First-principles data

Q: What does r²SCAN give for HgZnS2 in Pna21?
A: The position of the strongest Raman peak is 278 cm⁻¹, the area % of the strongest Raman peak is 30, the absolute Raman scattering efficiency of the strongest line is 670 ×10⁻⁹ per cm per sr, the Raman efficiency summed over all modes is 2300 ×10⁻⁹ per cm per sr and the average electronic permittivity ε$_{el}$ is 6.82.